Compound & Case & Functional & Remark & Energy change on moving the solute from a substitutional site in bulk RhAl to the segregation site [eV] \\
\hline
Mg substituting for Al at the Σ5 (310)[001] symmetric tilt grain boundary in RhAl with the CsCl structure & solute at the most compressed Al site of the GB, 1 atom per 0.84 nm² & r²SCAN & not checked against measurements & 0.48 \\